First-principles data

Formula  Space group  Case  Theory  Remark  E_surf [J m⁻²]
Rh₃Al (110) surface  I4/mmm, no. 139  -  DFT (r2SCAN)  -  2.32
BaPd5  P6/mmm  (10-10) surface  DFT (r2SCAN)  -  1.27
Ta2Re  I4/mmm  (110) surface  DFT (r2SCAN)  -  3.22
Y₄Sb₃O (311̄) surface  C2/m, no. 12  -  DFT (r2SCAN)  -  0.34
TlAcS₂ (0001) surface  R3̄m, no. 166  -  r²SCAN+rVV10  may be polar  0.83
MoGeSb (111) surface  P4/nmm, no. 129  -  DFT-PBEsol  -  0.74
Ti₃Cu₄Sn₄ (102) surface  P4̄2m, no. 111  -  DFT (r2SCAN)  may be polar  1.49
Tb₄Zr₂N₅ (011̄3) surface  P3̄m1, no. 164  -  DFT (r2SCAN)  -  1.28
Ni₂SiO₄ (100) surface  Pnma, no. 62  -  DFT (r2SCAN)  -  1.08
Cu₂HgGeSe₂S₂ (101) surface  C2, no. 5  -  DFT (r2SCAN)  -  0.41
Fe2TiSi  Fm-3m  (331) surface, no spin  DFT-PBEsol  -  3.27
CeOs2  Fd-3m  (100) surface  DFT (r2SCAN)  -  2.12